crystal	space group	functional	V/N [Å³ per atom]
HfRu2SrO6	No. 225	SevenNet-0 (machine-learned potential)	12.1